ordered Si0.5Ge0.25Sn0.25 [No. 156], under biaxial strain of -1.5% in the (0001) plane by DFT-PBE -> unit-cell parameter a 4.051 Å, c lattice constant 6.832 Å, density ρ 4.232 g/cm^3, average nearest-neighbour interatomic distance 2.468 Å, minimum first-shell distance around Ge 2.433 Å, longest Ge bond length in the first coordination shell 2.465 Å
ordered Hf0.25Zr0.5Ti0.25O2 [No. 21], uniaxially strained by +1.6% along [001] by AM05 -> calculated direct gap Eg,dir 3.015 eV